DFT results

TPSS run on LuH3O3 (space group P63) (remark: doubtful: the cell may not be fully relaxed) finished: average electron effective mass = 0.46 m_e
PBE run on Ti2Nb3VN6 (space group P3m1) (remark: doubtful: it includes the strain energy of another functional's geometry) finished: ΔE_f = -1.42 eV/atom